DFT results

- Pd3AsS5 in P212121: DFT-r2SCAN shear modulus 31 GPa, Young's modulus 79 GPa
- Co3Ni2BeGe3 in P63/mcm, (10-12) face: DFT-r2SCAN work function 4.64 eV